Computed values

1. slab model of the monoclinic Hf₀.₅Zr₀.₅O₂ (001) surface (P21/c, free-standing, 6 cation layers), Hf and Zr in alternate planes, 2×1 cell, bare, doped with 1 Be for Hf and 1 O vacancy per 53 Å² cell, dopants in the outermost cation layer at the face with the lower vacuum level before doping: r2SCAN on r2SCAN+rVV10 geometries (remark: the same calculation in r2SCAN+rVV10 missed its lab check) segregation energy of Be from the film's middle, negative if favorable -1.788 eV per Be